Simulation summary

[r2SCAN] La2Co3As4 (P-4m2): nearest-neighbour bond length d(Co–As) = 2.31 angstrom, nearest-neighbour bond length d(La–Co) = 3.13 angstrom